{"formula": "Ag2MnF6 (silver manganese fluoride)", "sg": "P-3", "xc": "r2SCAN+U", "remark": "without LO-TO splitting", "top optical phonon [cm⁻¹]": 573}
{"formula": "Mg3BN3", "sg": "P4/mmm", "case": "electron transport", "xc": "r2SCAN + spin-orbit coupling", "remark": "The undoped crystal's own electrons and holes change the coefficient by 10 μV/K or more up to 10¹⁸ per cm³ at 600 K and up to 10¹⁹ at 900 K, and the second set's often at heavier doping and lower temperature too. Those values hang on the gap, and on giving electrons and holes the same relaxation time. r2SCAN usually makes a gap too narrow. HSE06 gives these bands a gap of 1.26 eV", "Seebeck coefficient at 600 K (doping 1e+18 per cm³) [μV/K]": -422, "Seebeck coefficient at 600 K (doping 1e+19 per cm³) [μV/K]": -250, "Seebeck coefficient at 600 K (doping 1e+20 per cm³) [μV/K]": -95}
{"formula": "TlTbTe2 (thallium terbium telluride)", "sg": "R-3m", "case": "p-type conduction", "xc": "hybrid DFT (HSE06)", "Seebeck coefficient at 300 K (doping 1e+18 per cm³) [μV/K]": 288, "Seebeck coefficient at 300 K (doping 1e+19 per cm³) [μV/K]": 117, "Seebeck coefficient at 300 K (doping 1e+20 per cm³) [μV/K]": 33}
{"formula": "Sr3CaMn2O5S2", "sg": "I-4m2", "xc": "DFT (r2SCAN)", "highest phonon frequency [cm-1]": 720, "highest longitudinal phonon frequency at gamma [cm-1]": 652, "mean phonon frequency [cm-1]": 267, "Debye temperature of the mean phonon frequency [K]": 512, "widest phonon gap [cm-1]": 0, "zero point energy [meV/atom]": 49.6}
{"formula": "ordered Ba0.5Sr0.5O", "sg": "R-3m", "xc": "DFT (r2SCAN)", "rms displacement at 298 K (Ba, c) [Å]": 0.092, "rms displacement at 298 K (Ba, perpendicular to c) [Å]": 0.088, "rms displacement at 298 K (Sr, c) [Å]": 0.082, "rms displacement at 298 K (Sr, perpendicular to c) [Å]": 0.086, "rms displacement at 298 K (O, c) [Å]": 0.100, "rms displacement at 298 K (O, perpendicular to c) [Å]": 0.100}
{"formula": "ordered AgGa0.5Al0.5Te2", "sg": "I-4", "xc": "r2SCAN + spin-orbit coupling", "undoped conductivity over relaxation time (600 K) [×10¹⁸ per Ω m s]": 9.4e-05, "undoped conductivity over relaxation time (900 K) [×10¹⁸ per Ω m s]": 0.0057}
{"formula": "LaPtAlO6 (lanthanum platinum aluminum oxide)", "sg": "P312", "xc": "DFT (r2SCAN)", "rms displacement at 298 K (La, c) [Å]": 0.068, "rms displacement at 298 K (La, perpendicular to c) [Å]": 0.100, "rms displacement at 298 K (Pt, c) [Å]": 0.068, "rms displacement at 298 K (Pt, perpendicular to c) [Å]": 0.060, "rms displacement at 298 K (Al, c) [Å]": 0.086, "rms displacement at 298 K (Al, perpendicular to c) [Å]": 0.070}
{"formula": "BaRuCl6", "sg": "C2/c", "xc": "r2SCAN+rVV10", "vibrational free energy (50 K) [meV/atom]": 31, "vibrational free energy (100 K) [meV/atom]": 26, "vibrational free energy (200 K) [meV/atom]": 5, "vibrational free energy (298 K) [meV/atom]": -26, "vibrational free energy (600 K) [meV/atom]": -166, "vibrational free energy (1000 K) [meV/atom]": -410}